| formula | space group | theory | bandwidth of hyperbolic dispersion [eV] | average interband ε₂ between 800 and 2500 nm |
|---|---|---|---|---|
| Mg$_{6}$Pd$_{5}$Sn | Immm, No. 71 | r2SCAN | 0.00 | 33 |